{"formula": "amorphous In-Ga-O with In:Ga = 2:1", "case": "O atom (bonded to 2 In and 2 Ga; 3.95 Å from the defect) at interstitial H (charge +1; as a hydroxyl; nearest metals In at 2.5 Å, In at 2.7 Å, In at 2.7 Å, In at 2.8 Å and In at 2.9 Å)", "xc": "DFT (r2SCAN)", "remark": "such values missed their lab check; a learned potential made the glass", "oxygen-17 quadrupolar coupling C_Q [MHz]": 2.78, "quadrupolar asymmetry parameter ηQ": 0.71}
{"formula": "amorphous In-Ga-Zn-O (In:Ga:Zn = 2:3:1)", "case": "O atom (bonded to 3 Ga at 1.80 to 1.95 Å), no defects, quench #5", "xc": "LAK on r²SCAN geometries", "remark": "such values missed their lab check; a learned potential made the glass", "oxygen-17 quadrupolar coupling C_Q [MHz]": 4.62}